Computed values

Sc2TaNbGe2 (P-4m2) / rev-vdW-DF2 / DOS within ~0.2 eV of EF 0.962 states/eV per atom
B₅P₃BiSb (#160) / r²SCAN / DOS within ~0.2 eV of EF 0.068 states/eV per atom
W₂IrNi (#25), ε_[100] = +1.5%, uniaxial / r²SCAN / DOS within ~0.2 eV of EF 0.616 states/eV per atom / average Fermi velocity 4.401 10⁵ m/s / strain energy per atom 4.438 meV per atom / σ (uniaxial, tension positive) 6.783 GPa
D022 WNi₃ / optPBE-vdW / DOS within ~0.2 eV of EF 0.731 states/eV per atom / average Fermi velocity 3.005 10⁵ m/s
NbCu₂Al (#99) / rSCAN / DOS within ~0.2 eV of EF 0.326 states/eV per atom / average Fermi velocity 6.292 10⁵ m/s
Hf3TiRh2 (P4mm), -2.25% biaxial strain in the (001) plane / LDA / DOS within ~0.2 eV of EF 0.644 states/eV per atom
Nd₃SnN (#221) / AM05+U+SOC / DOS within ~0.2 eV of EF 0.590 states/eV per atom / highest spin magnetic moment among all atomic sites 2.901 μB / maximum absolute m_orb over all atomic sites 3.088 μB
A15 Nb₃Au, +1.5% biaxial strain parallel to (111) / OFR2 / DOS within ~0.2 eV of EF 1.416 states/eV per atom / strain energy per atom 4.454 meV per atom / mean in-plane normal stress in the tension-positive convention 2.994 GPa